DFT results

At the r2SCAN level, a (10-10) surface slab of Y4PdZn2Al (slab thickness ca. 7 Å, Miller indices {211} in the underlying cubic lattice, Sn substitution at the outermost Al positions) shows a DOS within ~0.2 eV of EF of 0.737 states/eV per atom.
At the HISS level, the (010) facet of NbW2Mo3 (space group #65) (19.0 Å slab) shows a theoretical band gap Eg of 0.00 eV.
According to N12, the (100) facet of KTlCu2Cl4 (space group #23) (11.0 Å slab) has a theoretical band gap Eg of 2.67 eV.
At the HSE06 level, a (100) film of Mg2LaSnGe (about 9 Å thick, with Al for the outermost Mg) shows a vacuum work function of 3.28 eV.
At the PBEsol level, ScPt2Si (space group Cmcm) shows a cell volume per atom of 15.6 Å3/atom.
According to HSE06, a neutral N interstitial in NbAu2Zn3 (space group P4/mmm) (24-atom cell) has a DOS within ~0.4 eV of EF of 0.320 states/eV per atom.
At the r2SCAN level, a neutral oxygen vacancy (VO) in STO (space group #167) (40-atom supercell, referenced to the pure elements) shows a defect formation energy of 5.77 eV.
According to HSE06, the (11-20) facet of SrHfP2 (space group #160) (9.6 Å slab) has an E_vac − E_VBM of 3.56 eV.
At the SG4 level, the (110) surface of ZrPtIn (space group F-43m) (6.7 Å film) shows a DOS within ~0.2 eV of EF of 1.293 states/eV per atom.
According to WC, ordered In0.25Ga0.75P0.875As0.125 (space group #160) has a theoretical largest gap near EF of 0.777 eV and a theoretical energy gap between occupied and unoccupied states of 0.777 eV.
According to rVV10, a cobalt substitutional on platinum (CoPt) in PuPt2 (space group #227) (1-in-16 replacement) (remark: doubtful: it includes the strain energy of another functional's geometry) has a substitution energy of 0.89 eV.
According to r2SCAN, a neutral native carbon interstitial (C_i) in ordered Ge0.5Si3.5C (space group #160) (30-site supercell) has a maximum host-atom displacement Δr_max of 1.332 Å.
At the HSEsol level, the (100) facet of Zr3SiN (space group #63) (6.9 Å slab) shows a theoretical band gap Eg of 0.00 eV.
According to PBEsol, the (100) facet of Cu2GeS2Te (space group #44) (5.9 Å slab) has a surface energy γ of 0.41 J m-2.
According to PBEsol, the (10-10) surface of BeZn2STe2 (space group P63mc) (3.5 Å film) has an E_vac − E_VBM of 5.21 eV.
According to r2SCAN, Hf3Zr2TaN6 (space group #156) has a DOS within ~0.4 eV of EF of 0.268 states/eV per atom.
At the HSE06 level, a sheet of AuAlClBr3 (remark: doubtful) shows an E_vac − E_VBM of 7.50 eV.
At the r²SCAN+D3(BJ)-ATM level, SrLaAgSTe2 (space group #63) shows an average electron effective mass of 0.62 m₀.
According to LDA, a neutral Al vacancy (site 2 of 2) in Ga2Al3As5 (space group C2) (40-atom cell, from the pure elements) (remark: doubtful: it includes the strain energy of another functional's geometry) has a defect formation energy of 4.36 eV.
At the TASK level, an arsenic substitutional on selenium (AsSe) (4-fold site) in lanthanum(III) selenide (space group #11) (1-in-24 replacement) shows a total spin magnetic moment of the cell of 1 μB and a highest spin moment of any atom of 0.312 μB.
At the PBEsol level, the (110) facet of LiTaCoAl (space group #216) (4.2 Å slab) shows a surface energy γ of 2.19 J m-2.
According to r2SCAN, neutral platinum on the cobalt site (PtCo) (site 1 of 2) in Co4PtNi3 (space group #51) (32-site supercell) has an average displacement of first-nearest-neighbor atoms away from the defect site of 0.045 Å and a maximum host-atom displacement Δr_max of 0.092 Å.
According to r2SCAN, Sr2Pd4CuGe3 (space group #21) has a length of lattice vector a of 6.181 Å, a cell parameter along the b axis of 6.213 Å and a c-axis lattice parameter of 10.12 Å.
At the rMS-RPBEl level, Fe2Co5Ni3 (space group #156) (remark: doubtful: it includes the strain energy of another functional's geometry) shows an E_form of 0.04 eV atom⁻¹.
At the r2SCAN level, MgRh2NiN (space group P4/mmm) shows a length of lattice vector a of 4.076 Å and a c-axis lattice parameter of 3.711 Å.
According to HSE06, a cobalt substitutional on germanium (CoGe) in L12 Ni3Ge (1-in-8 replacement) has a DOS within ~0.4 eV of EF of 0.264 states/eV per atom, a spin polarization P close to the Fermi level of 9.63 %, a total spin magnetic moment of the cell of 11.45 μB and a highest spin moment of any atom of 2.206 μB.
At the vdW-DF3-opt1 level, the (010) facet of La2PdGe2 (space group #12) (8.8 Å slab) (remark: doubtful: it includes the strain energy of another functional's geometry) shows a surface energy γ of 1.32 J m-2.
At the PBEsol level, Sr2ScBiO6 (space group #148) (remark: doubtful) shows a direction-averaged hole mass mh (harmonic mean) of 2.702 m₀.
At the PBEsol level, a neutral O interstitial in AuAg7 (space group Fm-3m) (32-atom cell, Au-rich) (remark: doubtful) shows a defect formation energy of 0.99 eV.
At the HSE06 level, a neutral Sb-on-As antisite (site 1 of 3) in Ga4BAs3Sb2 (space group Cm) (30-atom cell) shows a theoretical largest gap near EF of 0.935 eV and a theoretical energy gap between occupied and unoccupied states of 0.935 eV.
At the r²SCAN+D3(BJ) level, the (100) facet of Hf5C4N (space group #12) (4.7 Å slab) shows a vacuum work function of 4.35 eV.
At the HISS+SOC level, the (110) facet of Pd3CuGa2 (space group #123) (8.8 Å slab) shows a DOS within ~0.2 eV of EF of 0.282 states/eV per atom.